First-principles data

RPBE ΔSCF on r²SCAN+rVV10 geometries run on bare Cu(111), Cr atom (in C5CrO5; bonded to 5 C, and to 2 Cu of the surface) of reacted Cr(CO)6 (split into C5CrO5 (on Cu) and CO (on Cu)), coverage 1.14 per nm² (remark: not checked against measurements; other products may be lower; less sure for a transition metal in a compound) finished: ΔBE(Cr 2p3/2) vs. Cr bonded to 6 C in gas-phase Cr(CO)6, after adding the work function Φ of the adsorbate-free surface = -2.60 eV